Relaxed structures from a DFT study of Sc on Mg's site in MgZnSe2 (P-4m2)

They can include metastable forms and reference structures, such as a clean host or a free molecule. Learned potentials proposed many of the starting structures, and made any amorphous part.

A periodic cell (11 Mg, 1 Sc, 24 Se and 12 Zn atoms, charge -2, net moment 1 μB), relaxed in DD-RSH-CAM with forces of up to 0.11 eV/Å left:
48
Lattice="-4.0806 -8.1612 -5.8158 4.0806 -8.1612 5.8158 -8.1612 4.0806 5.8158" pbc="T T T"
Zn -2.108 -10.108 -2.988
Zn -6.124 -6.099 -2.866
Zn -1.981 -6.13 -2.82
Se -2.196 -12.061 -1.532
Se -6.103 -8.159 -1.506
Se -2.015 -8.166 -1.475
Se -1.959 -4.082 -1.485
Se -6.088 -4.028 -1.518
Mg -4.066 -8.243 0.047
Mg -8.116 -4.088 -0.018
Mg -4.037 -4.062 -0.045
Mg -4.14 -12.12 0.062
Mg 0.01 -8.126 0.083
Mg 0.041 -4.091 0.089
Se -0.014 -10.329 1.354
Se -4.078 -6.103 1.444
Se -0.032 -1.891 1.385
Se -8.171 -6.118 1.484
Se -8.162 -2.047 1.485
Se -4.082 -2.044 1.502
Se -4.203 -10.172 1.61
Se 0.088 -6.106 1.555
Se 0.046 -14.212 1.672
Zn -2.063 -10.202 2.74
Zn -6.108 -6.073 2.849
Zn -1.976 -6.11 2.8
Zn -6.12 -2.067 2.909
Zn -2 -2.034 2.881
Zn -6.964 -10.205 3.59
Se -5.963 -12.412 4.231
Se 1.871 -8.391 4.17
Se -2.041 -8.172 4.227
Se -6.061 -8.021 4.311
Se -6.15 -4.084 4.301
Se -2.051 -4.087 4.272
Se -6.128 -0.033 4.29
Sc -8.212 -11.934 5.582
Mg -8.223 -8.368 5.635
Mg -4.037 -8.184 5.756
Mg -0.032 -8.199 5.753
Mg -4.082 -4.087 5.785
Mg -4.078 -0.011 5.797
Se 0.074 -6.143 7.23
Se -4.14 -2.047 7.185
Se -4.035 -6.16 7.267
Zn -6.157 -6.28 8.565
Zn -1.972 -6.226 8.637
Zn -5.391 -2.031 9.458

A periodic cell (11 Mg, 1 Sc, 24 Se and 12 Zn atoms, net moment 1 μB), relaxed in DD-RSH-CAM with forces of up to 0.14 eV/Å left:
48
Lattice="-4.0806 -8.1612 -5.8158 4.0806 -8.1612 5.8158 -8.1612 4.0806 5.8158" pbc="T T T"
Zn -6.138 -6.098 -2.874
Se -2.03 -12.27 -1.499
Se -6.127 -8.158 -1.5
Se -2.028 -8.157 -1.503
Se -6.122 -4.057 -1.488
Se -2.037 -4.057 -1.487
Mg -4.073 -8.148 -0.015
Sc -12.236 -4.084 -0.001
Mg -8.16 -4.074 0.004
Mg -4.08 -4.077 0.009
Se -4.063 -10.193 1.472
Se -0.014 -10.206 1.482
Se -8.166 -6.118 1.503
Se -4.084 -6.12 1.503
Se -0.02 -6.12 1.485
Se -8.162 -2.034 1.505
Se -4.079 -2.036 1.508
Se 0.009 -14.204 1.594
Se 0.001 -2.12 1.6
Zn -6.1 -10.177 2.858
Zn -2.043 -10.202 2.897
Zn -10.174 -6.141 2.945
Zn -6.123 -6.119 2.901
Zn -2.046 -6.12 2.903
Zn -2.066 -2.061 2.948
Zn -10.171 -2.015 2.945
Zn -6.12 -2.04 2.903
Se -6.038 -12.241 4.21
Se 1.965 -8.168 4.216
Se -6.121 -8.162 4.296
Se -2.047 -8.165 4.294
Se -6.122 -4.081 4.302
Se -2.049 -4.102 4.332
Se -6.121 0.003 4.301
Mg -8.153 -8.164 5.811
Mg -4.082 -8.171 5.798
Mg -0.011 -8.174 5.797
Mg -8.155 -4.081 5.81
Mg -4.095 -4.088 5.818
Mg 0.006 -4.087 5.811
Mg -8.153 0.001 5.814
Mg -4.087 0.009 5.809
Se -4.082 -6.138 7.301
Se 0.026 -6.136 7.298
Se -4.082 -2.034 7.301
Zn -6.138 -6.147 8.68
Zn -2.02 -6.146 8.675
Zn -6.138 -2.025 8.68

A periodic cell (11 Mg, 1 Sc, 24 Se and 12 Zn atoms, charge -3), relaxed in DD-RSH-CAM with forces of up to 0.11 eV/Å left:
48
Lattice="-4.0806 -8.1612 -5.8158 4.0806 -8.1612 5.8158 -8.1612 4.0806 5.8158" pbc="T T T"
Zn -6.125 -6.072 -2.879
Se -2.194 -11.861 -1.529
Se -1.945 -8.163 -1.455
Se -6.047 -8.137 -1.499
Se -1.936 -4.216 -1.475
Se -6.068 -4.002 -1.513
Mg -8.163 -4.059 -0.094
Mg -4.009 -3.976 -0.03
Mg -4.081 -12.092 0.107
Mg -4.008 -8.213 0.06
Mg 0.064 -4.149 0.109
Se 0.022 -10.388 1.307
Se -8.135 -6.09 1.414
Se -8.12 -2.04 1.44
Se -4.025 -1.893 1.444
Se -0.033 -1.911 1.389
Se -4.054 -6.054 1.451
Se 0.127 -6.145 1.613
Se 0.071 -14.246 1.684
Se -4.143 -10.121 1.651
Zn -1.981 -10.168 2.743
Zn -1.961 -6.13 2.824
Zn -10.216 -5.937 2.759
Zn -6.053 -2.017 2.848
Zn -6.105 -6.103 2.856
Zn -2.011 -2.024 2.899
Zn -10.095 -2.119 2.96
Zn -7.463 -10.198 3.567
Se 1.989 -8.799 4.028
Se -6.111 -8.109 4.234
Se -6.106 -4.064 4.241
Se -6.165 -12.301 4.324
Se -1.868 -8.169 4.253
Zn 2.2 -6.145 4.301
Se -1.994 -4.08 4.275
Se -6.122 -0.025 4.306
Mg -8.261 -8.392 5.628
Mg -3.997 -8.251 5.594
Sc 3.786 -7.888 5.595
Mg 0.309 -7.898 5.677
Mg -4.046 -4.09 5.76
Mg -4.037 -0.037 5.787
Mg -8.057 -4.063 5.908
Se -3.969 -6.247 7.131
Se -4.285 -2.067 7.125
Se -0.043 -6.035 7.414
Zn -6.054 -6.578 8.391
Zn -2.091 -6.145 8.747

A periodic cell (12 Mg, 24 Se and 12 Zn atoms), relaxed in DD-RSH-CAM with forces of up to 0.17 eV/Å left:
48
Lattice="-4.0806 -8.1612 -5.8158 4.0806 -8.1612 5.8158 -8.1612 4.0806 5.8158" pbc="T T T"
Zn -2.054 -10.228 -2.879
Zn -6.116 -6.121 -2.901
Zn -2.042 -6.137 -2.901
Se -2.036 -12.269 -1.498
Se -6.127 -8.155 -1.492
Se -2.05 -8.176 -1.496
Se -6.122 -4.081 -1.5
Se -2.045 -4.091 -1.5
Mg 0.01 -12.254 0.013
Mg -4.077 -12.247 0.006
Mg -4.087 -8.153 0.015
Mg -0.006 -8.171 0.005
Mg -8.165 -4.097 0.008
Mg -4.082 -4.075 0.007
Mg -0.006 -4.088 0.002
Mg 0.004 -0.019 0.005
Se 0.005 -14.301 1.512
Se -4.073 -10.206 1.507
Se 0.006 -10.209 1.514
Se -8.174 -6.131 1.522
Se -4.085 -6.114 1.516
Se -0.002 -6.131 1.509
Se -8.165 -2.051 1.509
Se -0.007 -2.054 1.516
Se -4.085 -2.037 1.515
Zn -6.119 -10.209 2.903
Zn -2.033 -10.204 2.915
Zn -6.129 -6.123 2.914
Zn -2.043 -6.116 2.916
Zn 2.04 -6.147 2.908
Zn -6.129 -2.044 2.912
Zn -2.045 -2.031 2.92
Se -6.122 -12.249 4.311
Se -6.121 -8.169 4.31
Se -2.041 -8.162 4.31
Se 2.046 -8.193 4.306
Se -6.129 -4.084 4.317
Se -2.036 -4.078 4.316
Se -6.126 -0.001 4.312
Mg -4.085 -8.17 5.818
Mg 0.003 -8.162 5.816
Mg -4.084 -4.093 5.813
Mg -4.091 -0.004 5.826
Se -4.08 -6.13 7.323
Se 0.003 -6.123 7.33
Se -4.082 -2.055 7.319
Zn -6.113 -6.133 8.733
Zn -2.042 -6.126 8.724
